DFT results

r²SCAN+rVV10 gives one CO2 molecule on free-standing monolayer h-BN with a triangular nine-atom hole (six B and three N) whose 9 rim atoms each carry one H (at the transition state for passing through) a shortest contact distance d_min from C in the molecule to N in the sheet of 3.07 Å, a longest C-O bond length in the molecule of 1.169 Å, a pore dilation (average lateral displacement of the closest sheet atoms away from the guest species) of 0.05 Å, a largest sheet-atom displacement of 0.36 Å, a distortion energy of the sheet of 0.07 eV and a net spin moment of 0.00 μB.